{"formula": "hydroxylated α-cristobalite SiO2(101) (single silanols, 4.9 OH/nm²)", "case": "reaction Mg-O-H* + Zr(NMe2)4 → Mg-O-Zr(NMe2)3* + HNMe2 (next cycle's ligand exchange; following O-H* + MgCp2 → O-Mg(C5H5)* + CpH and then O-Mg(C5H5)* + H2O → O-Mg(OH)* + CpH; the grafted Mg is bonded to two O and one OH of the surface), 1.63 nm² cell", "xc": "rev-vdW-DF2//r2SCAN+rVV10", "remark": "not checked against measurements; includes a rearrangement of the surface; the starting surface has a lower form", "adsorption energy prior to reaction (negative values indicate binding) [eV]": -1.79}